First-principles data

tetragonal CuBO2 (I-42d, #122), Pb_B, 1 of 10 replaced by TASK → net spin moment of the cell 0.996 μB, largest spin moment on one atom 0.270 μB
orthorhombic YB (Cmcm, #63) by HSE06 hybrid DFT → density of states within about 0.4 eV of the Fermi level 0.528 states/eV per atom
Mg3Hf3Zr (P63/m), (0001) surface, 4.9 Å film by r2SCAN meta-GGA → density of states within about 0.2 eV of the Fermi level 1.086 states/eV per atom
orthorhombic La2Ni4AsPN2 (Amm2, #38) by DFT (PBEsol) → energy of formation -0.9 eV per atom
orthorhombic TaCo (010) (Cmcm, #63), 4.1-Å-thick slab by DFT (PBEsol) → surface energy 3.1 J/m²
L12 CoPt3, Sn_Pt, 1 of 24 replaced by DFT (PBEsol) → substitution energy -0.6 eV
Fe2O3 (R-3c), Te substituting for Fe, 1 in 16 by mBEEF → density of states within about 0.4 eV of the Fermi level 0.370 states/eV per atom, spin polarisation near the Fermi level -98.31 %, net spin moment of the cell 72 μB, largest spin moment on one atom 4.143 μB
tetragonal ZrTiPd (I4mm, #107) by DFT (PBEsol) → elastic Debye temperature 326.6 K
monoclinic MnFe2Ni3 (100) (C2/m, #12), 11.1-Å-thick slab by MEAM (force field) → surface energy 2.1 J/m²
Hg2Zn3Se5 (Cm), Cd substituting for Zn (site 1 of 3), 1 in 9 by HISS → calculated widest gap near the Fermi level 1.077 eV, calculated gap between filled and empty levels 1.077 eV
tetragonal TiCo8 (I4/mmm, #139) by SevenNet-0 (machine-learned potential) → energy of formation -0.1 eV per atom
monoclinic AlBiSe (P2_1/m, #11) by HSE06+D3 → mean spacing of the layers 6.122 Å
orthorhombic ScCuSnS3 (Cmc2_1, #36), v_Sn⁰, 36-atom supercell, elemental reference states by r2SCAN+D3(BJ)-ATM+SOC (remark: doubtful: it includes the strain energy of another functional's geometry) → defect formation energy 1.2 eV
FePtNi (C2) by HSE03 → density of states within about 0.2 eV of the Fermi level 0.322 states/eV per atom, spin polarisation near the Fermi level -25.32 %, largest spin moment on one atom 3.505 μB
rhombohedral Na2LiIrCl6 (R3, #146), Na_i⁰, simulation box of 40 atoms by DFT (PBEsol) → net spin moment of the cell 1 μB, largest spin moment on one atom 0.194 μB
orthorhombic ordered Mg0.5Zn0.5S (010) (Pmc2_1, #26), 13.5-Å-thick slab by HSE06 hybrid DFT → calculated band gap 3.8 eV
hexagonal Zr4InGeN2 (P-6m2, #187) by HSE06 hybrid DFT → density of states within about 0.4 eV of the Fermi level 0.362 states/eV per atom
CaAgAsO4 (I-4) by r2SCAN meta-GGA (remark: doubtful: it includes the strain energy of another functional's geometry) → energy of formation -1.7 eV per atom
Ca2LaYGa4Si2Ge2 (C2/m) by HISS → calculated band gap 0.0 eV
cubic Ru9Zn7Sb8 (Fm-3m, #225), Ge_Sb (4-fold site), 1 of 8 replaced by HSE06 hybrid DFT → substitution energy 0.8 eV
rhombohedral Hf6Zn7 (10-11) (R-3m, #166), 8.8-Å-thick slab by DFT (PBEsol) → density of states within about 0.2 eV of the Fermi level 0.988 states/eV per atom
rhombohedral ZrTi3NbN5 (R3m, #160), Zr_Ti⁰ (site 1 of 3), simulation box of 40 atoms by r2SCAN meta-GGA → density of states within about 0.4 eV of the Fermi level 0.379 states/eV per atom
monoclinic CoPt3Ni2 (C2/m, #12) by DFT (PBEsol) → lowest optical phonon at the zone centre (negative if imaginary) 57.59 cm⁻¹
rhombohedral HfZr3V3N7 (R3m, #160) by DFT (PBEsol) → elastic constant C33 447.5 GPa, elastic constant C44 199.9 GPa, Poisson's ratio (Hill average) 0.287